First-principles data

Calculations on the etch step *AlF2 + HF(g) → *AlF2-F + H (on 1 O), where F is shared with Al (HF splitting its H-F bond; once the site has reacted with 2 HF) on bare amorphous Al2O3 (at a site with one Al that starts bonded to F at 1.67, F at 1.75, O at 1.87, O at 1.89 and O at 1.94 Å, 1.11 nm² cell) with HSE06-D3(BJ)//r2SCAN+rVV10 (remark: not checked against measurements; one patch of a glass that a learned potential made; other bonds change too; the product isn't quite the equation's) yield a reaction energy (from the separated reactants to the product) of -0.52 eV.

Calculations on N_O with added F near the a-HfO2/a-In2O3 interface (depth in a-In2O3 = 2.3 Å, relative to interface 1) with DFT-HSE06 (remark: one site in one model; includes a wider rearrangement of the stack; its depth differs with its charge; not checked against measurements) yield a binding energy (positive if bound) relative to a free F atom (charge +5 before and after) of 3.74 eV.

With RPBE on r2SCAN geometries, we obtain for Ca diffusion by exchange with a vacancy in nickel monoaluminide (NiAl) in #221 (Al-site substitutional–vacancy pair, vacancy also on the Al site) (remark: the same calculation in r2SCAN missed its lab check) an activation energy of diffusion at a fixed vacancy concentration of 1.41 eV.

Calculations on the reaction O-H* + SiH2Cl2 → O-SiH2Cl* + HCl (first ligand exchange) on monoclinic ZrO2(-111) ALD starting surface with 4.5 bridging hydroxyls (OH) per nm² (surface cell area 1.33 nm²) with rev-vdW-DF2//r2SCAN+rVV10 (remark: not checked against measurements) yield an adsorption energy before reaction (negative if bound) of -1.50 eV and a reaction energy (from the separated reactants to the separated products) of -0.80 eV.

Calculations on one H2 molecule in amorphous Y2Si2O7 (at one cell's bottleneck, in a ring of 2 Y, 3 Si and 5 O atoms, centred 1.72 Å from the nearest atom of the undisturbed glass, closest contact H to O 2.18 Å) with transition-state theory on r2SCAN+rVV10 (remark: not checked against measurements; a learned potential made the glass; uncertain by an order of magnitude or more; a real film may be far more permeable) yield a log10 of the permeability in mol/(m s Pa) (that cell's, dilute gas, 25 °C) of -34.4, a log10 of the permeability in mol/(m s Pa) (that cell's, dilute gas, 200 °C) of -26.7, a log10 of the permeability in mol/(m s Pa) (that cell's, dilute gas, 400 °C) of -22.8 and a log10 of the permeability in mol/(m s Pa) (that cell's, dilute gas, 900 °C) of -18.7.

Calculations on an O atom (of a hydroxyl; neighbours Ga at 1.87 Å (which has 4 O), Ga at 1.98 Å (5 O); H at 0.983 Å; 0.98 Å from the defect) at interstitial H (charge +1; as a hydroxyl; nearest metals Ga at 2.4 Å, Ga at 2.5 Å, Ga at 2.8 Å, Ga at 3.0 Å and Ga at 3.1 Å) in amorphous Ga2O3 (1 eV broadening, energy scale calibrated to ZnO's measured peak) with LAK with a full core hole on r2SCAN geometries (remark: not checked against measurements; a learned potential made the glass; includes a lasting rearrangement of the glass) yield a peak cross-section of the O K-edge absorption (1st of 2 peaks) of 1.25 Mb and a peak cross-section of the O K-edge absorption (2nd of 2 peaks) of 1.21 Mb.

Calculations on an MFM capacitor at 0 V (ferroelectric: tetragonal P4mm PbZr0.5Ti0.5O3 (001), both electrodes: Pd (001)) (film of 17 cation planes with (Zr,Ti)O2 termination, ordered alloy, fcc Pd strained to match the film, sharp interfaces with a single domain) with HSE06 band edges on the r2SCAN+rVV10 line-up (remark: this method missed its lab check; sensitive to spin) yield an electron barrier (interface that the polarization points away from) of 2.00 eV, an electron barrier (interface that the polarization points toward) of 0.82 eV, a hole barrier (interface that the polarization points away from) of 1.55 eV and a hole barrier (interface that the polarization points toward) of 2.73 eV.

With r2SCAN+rVV10, we obtain for the etch step *AsH2 + *AsH → *As + AsH3(g) (AsH3 forming from AsH2 and a neighbouring AsH; once the site has reacted with 3 HBr) on pristine InAs(110) surface (surface unit cell of 1.57 nm²) (remark: not checked against measurements; a better way to the gas may need less; includes a rearrangement after desorption) a desorption energy of the gaseous product of -0.11 eV.

Calculations on the gas-phase abstraction SiH2I2 + NH2 → SiHI2 + NH3 with ωB97M-V//ωB97X-D3(BJ) yield a reaction enthalpy at 298 K of -80.3 kJ/mol, a Gibbs energy of reaction at 100 °C and 1 bar of -82.9 kJ/mol, a Gibbs energy of reaction at 200 °C and 1 bar of -83.4 kJ/mol, a Gibbs energy of reaction at 300 °C and 1 bar of -83.9 kJ/mol and a Gibbs energy of reaction at 400 °C and 1 bar of -84.2 kJ/mol.

With RPBE//r2SCAN+rVV10, we obtain for the reaction O-AlMeCl* + H2O → O-AlCl(OH)* + CH4 (co-reactant's ligand exchange; following O-H* + AlMe2Cl → O-AlMeCl* + CH4; the grafted Al is bonded to one O and one OH of the surface) on hydroxylated hexagonal La2O3(0001) (10.0 OH nm⁻²) (surface cell area 1.20 nm²) (remark: r2SCAN+rVV10 missed its lab check on barriers; a higher saddle may lie on the way; the barrier may be largely the molecule's release from another site; the saddle covers only a later part of the step; the saddle covers only part of the step) a reverse barrier (from the adsorbed products) of 2.14 eV.

Calculations on a parallel bilayer of GaS in AbbA AbbA stacking (-2% equibiaxial strain, bottom-up stacking notation, uppercase anions) with r2SCAN+rVV10 (remark: not checked against measurements) yield an energy relative to AbbA BccB stacking of 57.92 meV per unit cell and an interlayer spacing between the facing atomic planes of 3.808 Å.

Calculations on Al-site Mo (MoAl) in 2H-aluminum nitride (charge -1, spin 2, about C1 symmetry, nucleus: Al with 4 N at 1.86 to 1.91 Å, 3.13 Å from the atom with the most spin) with DFT-HSE06 (remark: the sign means little, as η is near 1) yield a quadrupole coupling eQVzz/h of ²⁷Al of -3.58 MHz and a field-gradient asymmetry η of 0.90.